Computed values

| Formula | Space group | Case | Theory | Lowest q = 0 optical phonon frequency ν<sub>opt</sub> (minus sign if imaginary) [cm-1] |
|---|---|---|---|---|
| ordered InSe<sub>0.5</sub>S<sub>0.5</sub> | No. 160 | - | PBE+D3(BJ) | 41.99 |
| tetradymite-type Sb<sub>2</sub>SeTe<sub>2</sub> | No. 166 | +0.75% axial strain in the [11-20] direction | SevenNet-0+D3(BJ) (machine-learned potential) | 43.25 |
| tungsten trioxide | No. 63 | - | revPBE | 73.47 |
| CaCdO2 | P4/mmm | +1.2% biaxial strain in the (001) plane | LDA | 130.0 |